First-principles data

When a Zn atom (bonded to 4 O at 1.96 to 2.08 Å) in amorphous InGaZnO4 (defect-free, quenched sample 5) is calculated with r2SCAN with semicore states (remark: such values missed their lab check; a learned potential made the glass), the C_Q (e²qQ/h) of ⁶⁷Zn is -20.1 MHz.